First-principles data

Calculations on Ta2PtSe2S4 in C2/m with r2SCAN+rVV10 yield a Fermi-level density of states g(EF) in the presence of SOC of 0.12 per eV per atom.

Calculations on LaB2C in Pbam with DFT-r2SCAN yield an occupation n_2p per C atom of 3.3 and an occupied C 2p band center relative to the Fermi level of -4.62 eV.

Calculations on Li4Mn3Cr(PO4)4 in Pm with r2SCAN+U yield an effective DOS Nv (T = 300 K) of 2.7e+20 cm⁻³, a spacing between the uppermost valence band and the next one of like spin of 0.72 eV and an energy distance to the opposite-spin VBM of 1.71 eV.

Calculations on CeI2Br6 in C2/c with DFT-HSE06 yield a calculated smallest direct band-gap energy Eg,dir of 1.17 eV, a calculated SOC-corrected band gap of 0.82 eV and a calculated minimum direct band gap with spin-orbit coupling of 0.82 eV.

With DFT-r2SCAN, we obtain for TiCrNi6 in P-6m2 an absolute value of eQV_zz/h at the chromium nucleus of 1.38 MHz and a highest ν_NQR(Cr) of 0.691 MHz.

With r2SCAN shifted to the HSE06 gap, we obtain for NaPu(CO3)2 in Pmc21 a long-wavelength limit of the optical refractive index n∞ of 1.70, an electronic dielectric constant of 2.90, a n at 589 nm of 1.72, a Δn (long-wavelength limit) of 0.117, a birefringence at 589 nm of 0.120 and a reciprocal dispersive power of 49.

Calculations on C3H4FeO5 in Pc with r2SCAN+U+rVV10 yield a G-modulus of 9.2 GPa, a Young's modulus of 24.5 GPa, a Poisson ratio (ν) of 0.33, a density of 2.27 g/cm^3, a bulk modulus B of 23.3 GPa and a universal anisotropy index A^U of 1.8.

With r2SCAN+U, we obtain for LaFe4Cm3O12 in Pm an electron DOS effective mass of 8.0 m_0, an effective DOS Nc (T = 300 K) of 5.6e+20 cm⁻³, a splitting between the lowest CB and the next like-spin CB of 0.00 eV, an E_CBM(opposite spin) − E_CBM of 0.01 eV, a valence-band hole effective mass of 4.7 m_0 and a DOS effective mass m*_DOS (holes) of 7.2 m_0.

With r2SCAN+rVV10 shifted to the HSE06 gap, we obtain for CsRbAuSb in P21/m a calculated absorption threshold measured from the band-gap energy of 0.11 eV, an E_onset (direct absorption, α = 10/μm) of 2.30 eV, a direct-transition absorption coefficient α(589 nm) of 6.3 per μm and a theoretical maximum power conversion efficiency of a 0.5 μm thick solar cell from direct absorption of 26.3 %.

With DFT-r2SCAN, we obtain for Zr7PS12 in R-3 a heat of formation of -1.70 eV atom⁻¹.

Calculations on Nb2MoSe4S2 in R3m with r2SCAN+rVV10 yield an occupation n_3p per S atom of 4.3 and an occupied S 3p band center relative to the Fermi level of -3.94 eV.

With DFT-r2SCAN, we obtain for Sc2NiP in P21/m (remark: metallic, and in good metals electrons carry most of the heat) a B/G ratio of 1.64, a longitudinal sound velocity vL of 6.78 km/s, a transverse acoustic velocity of 3.93 km/s, a mean sound velocity vm of 4.36 km/s, a characteristic Debye temperature Θ of 507 K and a minimum lattice thermal conductivity κ_min of 1.2 W/(m·K).